Calculated properties

At the DFT (r2SCAN) level, substitutional Al on Si sites at the (114)[1-10] symmetric tilt grain boundary of C11b-WSi2 (one solute atom per 0.82 nm²) (remark: not checked against measurements) shows a segregation energy at the free surface for the solute in its preferred site on either fracture surface, zero at a substitutional site in bulk WSi2 (negative = segregates) of 0.20 eV. At the DFT (r2SCAN) level, B on the Si site at the tetragonal WSi2(110)/Si-terminated 3C-SiC(111) coincidence interface (one solute atom per 0.71 nm², matched at 4:9 surface cells, rotated by 0.2°, SiC strained by -1.7% and -2.5%) (remark: not checked against measurements; an idealized interface, with no sites tried inside the SiC; includes a transfer of charge that parted faces wouldn't have) shows a bulk-to-surface segregation energy (substitutional in WSi2 to the SiC fracture face, negative when the surface is preferred) of -0.87 eV. At the DFT (r2SCAN) level, Ni substituting for Si at the coincidence interface of tetragonal WSi2(110) with Ti-terminated TiN(111) (one solute atom per 0.71 nm², matched at 4:9 surface cells, rotated by 0.2°, TiN strained by 1.2% and 0.4%) (remark: not checked against measurements; an idealized interface, with no sites tried inside the TiN; the conductor would break within itself first) shows a bulk-to-surface segregation energy (substitutional in WSi2 to the TiN fracture face, negative when the surface is preferred) of 0.50 eV.